With transition-state theory on HSE06-D3(BJ)//r²SCAN+rVV10 with a ωB97M-V cluster correction, we obtain for the etch step (*N)3Si(NH2) + HF(g) + NH3(g) → (*N)3SiF + NH3(g) + NH3(g) (HF replacing NH2, with NH3 as the proton's relay) on NH2/NH-terminated β-Si3N4(10-10) (4.5 NH2/nm², 4.5 NH/nm²) (simulation box with 1.32 nm² in-plane area) (remark: r2SCAN+rVV10 missed its lab check on barriers) a log10 of the rate constant of crossing the barrier in s⁻¹ (from an intermediate, 25 °C) of 0.7, a log10 of the rate constant of crossing the barrier in s⁻¹ (from an intermediate, 250 °C) of 6.5 and a log10 of the rate constant of crossing the barrier in s⁻¹ (from an intermediate, 600 °C) of 9.7.

Calculations on the reaction Cl* + H* → HCl(g) (recombinative desorption) at two bonded surface atoms (Ge-Cl and Ge-H) on otherwise hydrogen-terminated Si(110) surface (slab model with a 1.25 nm² lateral cell) with transition-state theory on HSE06-D3(BJ)//r²SCAN+rVV10 (remark: r2SCAN+rVV10 missed its lab check on barriers; the products lie above the transition state) yield a log10 of the rate constant of crossing the barrier in s⁻¹ (400 °C) of -1.7, a log10 of the rate constant of crossing the barrier in s⁻¹ (600 °C) of 1.8, a log10 of the rate constant of crossing the barrier in s⁻¹ (800 °C) of 3.9 and a log10 of the rate constant of crossing the barrier in s⁻¹ (1000 °C) of 5.4.

Calculations on the reaction O-H* + GaEt3 → O-GaEt2* + C2H6 (first ligand exchange) on hydroxylated (110) face of rutile SnO2 with 4.7 terminal OH and 4.7 bridging OH per nm² (slab model with a 1.29 nm² lateral cell) with transition-state theory on r²SCAN+rVV10 (remark: this method missed its lab check on barriers; other bonds change too; sensitive to the slab's thickness) yield a log10 of the rate constant of crossing the barrier in s⁻¹ (from the adsorbed state, 100 °C) of 8.3, a log10 of the rate constant of crossing the barrier in s⁻¹ (from the adsorbed state, 200 °C) of 9.3, a log10 of the rate constant of crossing the barrier in s⁻¹ (from the adsorbed state, 300 °C) of 9.9 and a log10 of the rate constant of crossing the barrier in s⁻¹ (from the adsorbed state, 400 °C) of 10.3.

With transition-state theory on r²SCAN+rVV10, we obtain for the reaction HfCl4 → HfCl3* + Cl* (dissociative adsorption) on bare Pt(111) (1.07 nm² cell) (remark: this method missed its lab check on barriers; its electronic state is in doubt) a log10 of the rate constant of crossing the barrier in s⁻¹ (from the adsorbed state, 100 °C) of 8.3, a log10 of the rate constant of crossing the barrier in s⁻¹ (from the adsorbed state, 200 °C) of 9.2, a log10 of the rate constant of crossing the barrier in s⁻¹ (from the adsorbed state, 300 °C) of 9.8 and a log10 of the rate constant of crossing the barrier in s⁻¹ (from the adsorbed state, 400 °C) of 10.2.

With transition-state theory on ωB97M-V//r²SCAN+rVV10, we obtain for the etch step (*O)SiF3 + HF(g) + HF(g) → *OH + HF(g) + SiF4(g) (HF breaking the last Si-O back bond, with a second HF as the proton's relay; once the site has reacted with 2 HF) on amorphous SiO2 with an OH coverage of 4.1 nm⁻² (Si site with initial d(Si–F) = 1.57, 1.57, 1.57 Å and d(Si–O) = 1.59 Å, 1.45 nm² supercell) (remark: r2SCAN+rVV10 missed its lab check on barriers; a higher saddle may lie on the way; a lower path may exist; one patch of a glass that a learned potential made; one site of one small amorphous model; the surface is metastable, as it has a lower form) a log10 of the rate constant of crossing the barrier in s⁻¹ (from the adsorbed state, 25 °C) of -10.0, a log10 of the rate constant of crossing the barrier in s⁻¹ (from the adsorbed state, 250 °C) of -0.7 and a log10 of the rate constant of crossing the barrier in s⁻¹ (from the adsorbed state, 600 °C) of 4.1.

Calculations on the reaction AsH3(g) → AsH2* + H* (dissociative adsorption) at the two atoms of one dimer (bare As and bare As) on clean GaAs(001)-(2×4)β2 (outermost-layer dimer, 2.55 nm² slab cell) with transition-state theory on rev-vdW-DF2//r²SCAN+rVV10 (remark: r2SCAN+rVV10 missed its lab check on barriers; a higher saddle may lie on the way; the adsorbed state is at another site) yield a log10 of the rate constant of crossing the barrier in s⁻¹ (from the adsorbed state, 400 °C) of -1.1, a log10 of the rate constant of crossing the barrier in s⁻¹ (from the adsorbed state, 550 °C) of 1.5 and a log10 of the rate constant of crossing the barrier in s⁻¹ (from the adsorbed state, 700 °C) of 3.4.

Calculations on the reaction C (second layer) + Si (top layer) → C (top layer) + Si (second layer) (direct exchange between the top two layers; the two bonded atoms swap places directly, with no adatom or vacancy to help) on hydrogen-terminated Si(001)-2×1 surface, in-plane strain −1.5% (positive = tensile) (slab model with a 2.29 nm² lateral cell) with transition-state theory on HSE06-D3(BJ)//r²SCAN+rVV10 with a ωB97M-V cluster correction (remark: not checked against measurements; a spin crossing wasn't calculated; a structure isn't fully relaxed; its electronic state is in doubt) yield a log10 of the rate constant of crossing the barrier in s⁻¹ (400 °C) of -10.9, a log10 of the rate constant of crossing the barrier in s⁻¹ (600 °C) of -5.3, a log10 of the rate constant of crossing the barrier in s⁻¹ (800 °C) of -1.7 and a log10 of the rate constant of crossing the barrier in s⁻¹ (1000 °C) of 0.7.

With transition-state theory on rev-vdW-DF2//r²SCAN+rVV10, we obtain for the reaction PCl2* → PCl* + Cl* (decomposition of an adsorbed fragment; the group's Cl moves to a surface Si atom that is two bonds from its site, and its P atom bonds to a surface Si atom that is two bonds from its site) at the two atoms of one dimer (Si-PCl2 and Si-Cl) on otherwise unpassivated Si(001)-(2×1) (slab model with a 2.36 nm² lateral cell) (remark: r2SCAN+rVV10 missed its lab check on barriers; a bare dimer is flat rather than buckled in some state) a log10 of the rate constant of crossing the barrier in s⁻¹ (400 °C) of 11.3, a log10 of the rate constant of crossing the barrier in s⁻¹ (600 °C) of 11.6, a log10 of the rate constant of crossing the barrier in s⁻¹ (800 °C) of 11.8 and a log10 of the rate constant of crossing the barrier in s⁻¹ (1000 °C) of 11.9.